## RhMnSm2O6 in No. 2
r2SCAN+U results
volume per atom: 12 Å^3/atom

## AlGaRu (110) surface in No. 43
r2SCAN meta-GGA results
surface energy: 2.0 J m⁻²

## Hf8O15 in No. 1, V_Hf^0 center, Hf-rich
r2SCAN meta-GGA results
E_form: 2.7 eV

## CaSrLi3PN4 (10-1) surface in No. 4
r2SCAN meta-GGA results
surface energy: 0.9 J m⁻²

## LiLa3SnTe3 in Pm-3m, (210) surface
r2SCAN+rVV10 results
surface energy: 0.8 J m⁻²

## SrCaO4 in No. 141
r2SCAN+rVV10 results
formation energy from the elements: -2.1 eV/atom

## lithium gallate in No. 164
r2SCAN+rVV10 results
calculated band gap Eg: 3.7 eV
experiment: LiGaO2 (Pna21): band gap = 5.2 eV

## Tb2SeS (01-12) surface in No. 160
RPBE results
RPBE adsorption energy of N: -0.82 eV